When N on O's site next to a vacancy of O in monoclinic HfO2 (P21/c) is calculated with HSE06 hybrid DFT (remark: the host may rearrange around N_O–v_O(+7); N_O–v_O(+7) may not be converged; N_O–v_O(+6) may not be converged), the E(+7/+6) - E<sub>VBM</sub> is 0.25 eV and the E<sub>CBM</sub> - E(+7/+6) is 5.44 eV.